DFT results

Calculations on the (11-20) face of Ba3Au [R-3m] (9.2 Å film) with GGA-PBEsol yield a surface energy of 0.45 J m-2.
Calculations on the (10-10) face of Rb2NaRhCl6 [P-3m1] (12.0 Å film) with LDA (remark: doubtful: it includes the strain energy of another functional's geometry) yield a surface energy of 0.15 J m-2.